| Crystal | Symmetry | Functional | Result |
|---|---|---|---|
| Ti2AlN | No. 194 | r2SCAN | 1D u_rms(Ti) at 0 K 0.037 Å; 1D u_rms(Al) at 0 K 0.052 Å; 1D u_rms(N) at 0 K 0.049 Å |
| La2Pt2O5 | P42/m | r2SCAN | 1D u_rms(La) at 0 K 0.032 Å; 1D u_rms(Pt) at 0 K 0.027 Å; 1D u_rms(O) at 0 K 0.053 Å |
| BaAg2 | No. 191 | r2SCAN | 1D u_rms(Ba) at 0 K 0.044 Å; 1D u_rms(Ag) at 0 K 0.048 Å |
| LaAuO3 | Pbcm | r2SCAN | 1D u_rms(La) at 0 K 0.033 Å; 1D u_rms(Au) at 0 K 0.029 Å; 1D u_rms(O) at 0 K 0.056 Å |
| sodium indium tungstate | No. 13 | r2SCAN | 1D u_rms(Na) at 0 K 0.064 Å; 1D u_rms(In) at 0 K 0.034 Å; 1D u_rms(W) at 0 K 0.028 Å; 1D u_rms(O) at 0 K 0.056 Å |
| Cs2MgH4 | No. 62 | r2SCAN | 1D u_rms(Cs) at 0 K 0.054 Å; 1D u_rms(Mg) at 0 K 0.070 Å; 1D u_rms(H) at 0 K 0.183 Å |
| calcium indium sulfide | No. 66 | r2SCAN | 1D u_rms(Ca) at 0 K 0.061 Å; 1D u_rms(In) at 0 K 0.043 Å; 1D u_rms(S) at 0 K 0.055 Å |
| BaNpO4(OH)·H2O | P-1 | r2SCAN | 1D u_rms(Ba) at 0 K 0.039 Å; 1D u_rms(Np) at 0 K 0.030 Å; 1D u_rms(O) at 0 K 0.069 Å; 1D u_rms(H) at 0 K 0.148 Å |
| Mo2O5 | Pmmn | r2SCAN+U+rVV10 | 1D u_rms(Mo) at 0 K 0.032 Å; 1D u_rms(O) at 0 K 0.059 Å |
| Ba2Pt | R-3m | r2SCAN+rVV10 | 1D u_rms(Ba) at 0 K 0.045 Å; 1D u_rms(Pt) at 0 K 0.042 Å |
| Y2Te4O11 | No. 15 | r2SCAN | 1D u_rms(Y) at 0 K 0.037 Å; 1D u_rms(Te) at 0 K 0.034 Å; 1D u_rms(O) at 0 K 0.060 Å |
| zincblende aluminum arsenide | - | r2SCAN | 1D u_rms(Al) at 0 K 0.051 Å; 1D u_rms(As) at 0 K 0.041 Å |
| Mg3CrN4 | No. 31 | r2SCAN | 1D u_rms(Mg) at 0 K 0.052 Å; 1D u_rms(Cr) at 0 K 0.035 Å; 1D u_rms(N) at 0 K 0.054 Å |
| BaMo(BO3)2 | P-1 | r2SCAN+U | 1D u_rms(Ba) at 0 K 0.040 Å; 1D u_rms(Mo) at 0 K 0.033 Å; 1D u_rms(B) at 0 K 0.053 Å; 1D u_rms(O) at 0 K 0.062 Å |
| Fe2O(PO4) | No. 15 | r2SCAN+U | 1D u_rms(Fe) at 0 K 0.042 Å; 1D u_rms(P) at 0 K 0.038 Å; 1D u_rms(O) at 0 K 0.058 Å |
| NaZnHP2O7 | No. 2 | r2SCAN | 1D u_rms(Na) at 0 K 0.074 Å; 1D u_rms(Zn) at 0 K 0.044 Å; 1D u_rms(H) at 0 K 0.121 Å; 1D u_rms(P) at 0 K 0.041 Å; 1D u_rms(O) at 0 K 0.059 Å |
| pyrite-type NiS2 | Pa-3 | r2SCAN | 1D u_rms(Ni) at 0 K 0.043 Å; 1D u_rms(S) at 0 K 0.046 Å |
| BaYFeO4 | No. 62 | r2SCAN+U | 1D u_rms(Ba) at 0 K 0.036 Å; 1D u_rms(Y) at 0 K 0.034 Å; 1D u_rms(Fe) at 0 K 0.038 Å; 1D u_rms(O) at 0 K 0.058 Å |
| Mn5Co | Cmmm | r2SCAN | 1D u_rms(Mn) at 0 K 0.045 Å; 1D u_rms(Co) at 0 K 0.042 Å |
| Ca3Pd | Pnma | r2SCAN | 1D u_rms(Ca) at 0 K 0.060 Å; 1D u_rms(Pd) at 0 K 0.052 Å |
| Rb2Se3 | No. 36 | r2SCAN+rVV10 | 1D u_rms(Rb) at 0 K 0.055 Å; 1D u_rms(Se) at 0 K 0.052 Å |
| HgBeSe2 | No. 33 | r2SCAN | 1D u_rms(Hg) at 0 K 0.043 Å; 1D u_rms(Be) at 0 K 0.070 Å; 1D u_rms(Se) at 0 K 0.042 Å |
| β-Li3TaO4 | C2/c | r2SCAN | 1D u_rms(Li) at 0 K 0.088 Å; 1D u_rms(Ta) at 0 K 0.028 Å; 1D u_rms(O) at 0 K 0.054 Å |
| BaCuP | No. 187 | r2SCAN | 1D u_rms(Ba) at 0 K 0.039 Å; 1D u_rms(Cu) at 0 K 0.048 Å; 1D u_rms(P) at 0 K 0.052 Å |